According to r2SCAN+DMFT at 600 K with no U on the anions, paramagnetic, with an assumed rate for phonons, cubic perovskite BaO3Ru (double counting: following, bands: r2scan, kelvin: 600) (remark: with mostly assumed scattering) has an electrical resistivity ρ of the paramagnetic phase at 600 K from DMFT of 61 uOhm cm and a thermopower S (DMFT, PM phase, 600 K) of 33 μV K⁻¹.